Simulation summary

formula; system; method; remark; reaction energy per H atom for vacancy filling by H2 gas (negative if favourable), vacancy charge 0 empty and 0 filled, EF at the conduction band minimum [eV]; reaction energy per H atom for vacancy filling by H2 gas (negative if favourable), vacancy charge +2 empty and 0 filled, EF at the conduction band minimum [eV]
doubly H-occupied O vacancy in a-InGaZnO4 (quench rate 3×10¹² K/s); per-site values, averaged; HSE06 hybrid DFT; "a learned potential made the glass; not checked against measurements"; 0.22; 0.19